Simulation summary

[GGA-PBEsol] AuCuInY [F-43m, No. 216]: elastic constant C44 = 39.08 GPa, Poisson's ratio (Hill average) = 0.370, longitudinal speed of sound in a polycrystal = 3.743 km/s, transverse speed of sound in a polycrystal = 1.699 km/s, elastic Debye temperature = 213.5 K
[rVV10] BiMgZn [C2/m, No. 12]: lattice constant a = 8.250 Å, lattice constant b = 4.950 Å, lattice constant c = 7.415 Å, density = 6.554 g/cm³, mean distance to the nearest neighbour = 2.757 Å, β of the conventional cell = 91.74 °
[GGA-PBEsol] Fe3MnPdPt, (110)-oriented film, about 8 Å thick, orientation given in the ordered crystal's axes, with nickel in place of the outermost manganese (remark: doubtful): net magnetic moment = 1.83 μB per atom
[rMS-RPBEl] GaLa3O [P4/mmm, No. 123]: density of states within about 0.2 eV of the Fermi level = 0.915 states/eV per atom
[HISS] Al2B3N5 [Imm2, No. 44]: calculated widest gap near the Fermi level = 5.249 eV, calculated gap between filled and empty levels = 5.249 eV
[HSE] LaSiZn [I4_1md, No. 109], Va_Si⁰, 30-atom supercell, referenced to the pure elements (remark: doubtful: it includes the strain energy of another functional's geometry): formation energy = 2.30 eV
[HSE] AlGeSc, (100)-oriented film, about 8 Å thick, orientation given in the ordered crystal's axes, with indium in place of the outermost aluminum: density of states within about 0.2 eV of the Fermi level = 0.337 states/eV per atom
[HSE] AsGa6P4Sb [P1, No. 1]: formation energy = -0.29 eV per atom
[HSE] Cu5Ni [P-3m1, No. 164], (10-10) slab, film thickness 6.5 Å: net magnetic moment = 0.13 μB per atom
[HISS+SOC] half-Heusler AsIrTi, (110) slab, film thickness 10.4 Å (remark: doubtful: it includes the strain energy of another functional's geometry): surface energy = 2.04 J/m²
[HSE] wolframite-type O4WZn, Re_W, substitution level 1/4: calculated widest gap near the Fermi level = 2.308 eV, calculated gap between filled and empty levels = 1.554 eV, net spin moment of the cell = 1 μB
[GGA-PBEsol] Co5Ga6Mn [Immm, No. 71], Va_Ga⁰ (14-fold site), 24-atom supercell, referenced to the pure elements: formation energy = 1.99 eV